Compound & Space group & Case & experiment & Theory & Remark & Result \\
\hline
LaRu2Ge2 & I4/mmm & - & - & HSE06 & - & density of states within about 0.2 eV of the Fermi level 0.307 states/eV per atom \\
CeCuOS & P4/nmm & - & - & MACE-MPA-0 (machine-learned potential) & without LO-TO splitting & top optical phonon 381 cm-1 \\
hexagonal NbTi$_{2}$C$_{2}$Si & P$\bar{6}$m2 & - & - & HSE06 & - & calculated band gap 0.0 eV \\
CaAgSn & C2 & - & - & PBEsol & - & density of states within about 0.4 eV of the Fermi level 0.331 states/eV per atom; highest zone-centre vibration of the computed cell 200.1 cm⁻¹ \\
V3Mo2 & R-3m & -0.75% uniaxial strain along [0001] & - & HSE06 & - & volume 14 Å³/atom \\
hafnon (hafnium silicate) & - & under +1.5% shear between [110] and [001] & unstrained HfSiO4 (amorphous): band gap 6.0 eV & AM05 & - & calculated band gap 5.4 eV \\
orthorhombic Sn$_{2}$Ge$_{5}$C & Cmm2 & - & - & PBEsol & without LO-TO splitting & top optical phonon 485 cm-1 \\
monoclinic Ca$_{6}$Te$_{2}$S$_{3}$Se & C2 & using the Sr$_{6}$Te$_{2}$S$_{3}$Se cell parameters & - & PBEsol & without LO-TO splitting & top optical phonon 219 cm-1 \\